Computed values

Crystal	Space group	Case	Functional	Remark	Result
Nb2Co	I4/mcm	(101) slab, d_slab = 7.7 Å	DFT-PBEsol	-	calculated band-gap energy 0.00 eV
YIrZn	P31m	Sc substituting for Y, 1 in 9	DFT (LDA)	-	density of states N(E) averaged over approximately EF ± 0.4 eV 0.473 states/eV per atom
ScMnGe	P4/nmm	-	DFT-HSE06	-	density of states N(E) averaged over approximately EF ± 0.2 eV 0.350 states/eV per atom; degree of spin polarisation around EF -56.39 %; largest atomic spin magnetic moment 3.837 μ_B
ordered ZnS0.5Se0.5	Cm	neutral vacant Se site (site 1 of 4), 32-atom supercell, referenced to the pure elements	rev-vdW-DF2	doubtful: it includes the strain energy of another functional's geometry	formation energy E_f 2.84 eV
V2CSn MAX phase	P63/mmc	(11-20) surface, 7.7 Å film	r2SCAN+D3(BJ)-ATM+SOC	-	density of states N(E) averaged over approximately EF ± 0.2 eV 0.772 states/eV per atom
paramelaconite (Cu4O3)	-	Ge replacing Cu (4-fold site), site fraction 1/16	DFT-PBEsol	doubtful: it relaxed to a cell whose proportions differ from the given one's by over 8%	ΔE_sub -0.90 eV
NiCu3	Pmmn	(001) surface, 17.2 Å film	DFT-PBEsol	-	vacuum work function 4.89 eV
Ba4CaAg	P4/mmm	-	DFT-r2SCAN	-	volume per atom 50.9 Å3/atom
BaPtZnIn	R3m	(11-20) slab, d_slab = 6.7 Å	DFT-HSE06	doubtful: it includes the strain energy of another functional's geometry	surface formation energy 0.68 J m-2
In2Te	Cmcm	(010) surface, 6.5 Å film	DFT-r2SCAN	-	vacuum work function 4.54 eV
Cd7HgS7Se	R3m	neutral vacant S site (site 3 of 7), 48-atom supercell, referenced to the pure elements	DFT-r2SCAN	-	formation energy E_f 3.02 eV
Pd2CuIn4	R-3m	(10-11) surface, 3.6 Å film	DFT-HSE06	doubtful: it includes the strain energy of another functional's geometry	surface formation energy 0.72 J m-2
SrTiVO5	C2/c	La substituting for Sr, 1 in 4	AM05	-	density of states N(E) averaged over approximately EF ± 0.4 eV 0.399 states/eV per atom; degree of spin polarisation around EF 67.25 %; net spin magnetization integrated over the cell 4.99 μ_B; largest atomic spin magnetic moment 0.876 μ_B
Tl2ZrSe3	P21/m	(010) surface, 8.0 Å film	DFT (LDA)	-	electron affinity (EA) 3.74 eV
Ca2Pd3AuGa4	C222	Al replacing Ga (site 2 of 3), site fraction 1/12	DFT-HSE06	doubtful: it includes the strain energy of another functional's geometry	ΔE_sub -0.36 eV
Ca5Pt2	C2/c	(001) slab, d_slab = 11.2 Å	DFT-r2SCAN	-	⟨dNN⟩ 2.862 Å; geometric slab thickness excluding atomic radii 10.10 Å; separation of the closest pair of atoms 2.721 Å